ordered In₀.₅Ga₀.₅Se₀.₈₇₅Te₀.₁₂₅ in Pm, substitutional lead on the indium site (Pb_{In}) (site 1 of 4), 12.5% Pb; r2SCANh (remark: doubtful); total magnetization of the cell: 0.500 μB; largest local magnetic moment (spin contribution): 0.086 μB
HfCoAl(10-10) surface in P-62m, 5.9 Å film; r²SCAN; average nearest-neighbor distance: 2.459 Å; z_max − z_min of the slab's atomic positions: 4.437 Å; smallest interatomic separation: 2.333 Å
ordered Sr₁.₅Ca₀.₅YO₃ in Cm; MACE-MPA-0 (machine-learned potential); S-wave velocity of the polycrystalline material: 3.336 km/s; Debye temperature (elastic): 433.3 K
PtSnNb₂S₈ in Pm; mBEEF; calculated band gap Eg: 0.00 eV
Ti6CON in P42nm; HSE (remark: doubtful: the cell and its end members may not have kept one structure); energy of mixing ΔE_mix (reference states: Ti₆C₂N and Ti₆O₂N, both in space group P42/mnm): -27.47 meV per atom
Na₂LiCoH₆ in P-3m1; MACE-MPA-0 (machine-learned potential); lowest q = 0 optical phonon frequency ν_opt (minus sign if imaginary): 136.4 cm^-1
NbSi in P213, (001) surface, 7.5 Å film; r2SCAN+rVV10; E_surf: 2.22 J m⁻²
Ce₂O₂S(10-11) surface in P-3m1, 12.1 Å film; PBEsol+SOC; calculated band gap Eg: 0.00 eV
Y2ZnGa3 in P3m1, neutral Y vacancy (site 1 of 2), 24-atom cell; r2SCAN+D3(BJ); near-Fermi-level density of states (DOS, window half-width ≈ 0.4 eV): 0.296 states/eV per atom
Pb₄SnSeTe₄ in R-3m, substitutional gallium on the tin site (Ga_{Sn}), 1 in 4; optPBE-vdW; calculated max. energy gap near EF: 0.340 eV; calculated occupied-unoccupied gap: 0.000 eV
HfMn₆Sn₆(10-11) surface in P6/mmm, 4.1 Å film; AM05; magnetic moment per atom: 1.46 μB per atom
MoCoNi₂, slab cut parallel to the (001) plane, about 8 Å thick ({0001} on the underlying hexagonal axes), with Ir for the outermost Co; BEEF-vdW; near-Fermi-level density of states (DOS, window half-width ≈ 0.2 eV): 0.861 states/eV per atom
Hf₅Ru₄Zn in P4/mmm, neutral hafnium vacancy (V_{Hf}) (site 1 of 3), 40-atom cell, from the pure elements; r²SCAN; defect formation enthalpy ΔHf: 4.45 eV
Ba₃Ag₄Sn₂(010) surface in C2/m, 4.8 Å film; GGA-PBEsol; E_surf: 0.63 J m⁻²
CdHgZn2S4 in P-42m, neutral Cd vacancy, 32-atom cell, from the pure elements; GGA-PBEsol; defect formation enthalpy ΔHf: 3.50 eV
BaPt₂Ga₂(100) surface in P4/nmm, 4.4 Å film; GGA-PBEsol; E_surf: 0.84 J m⁻²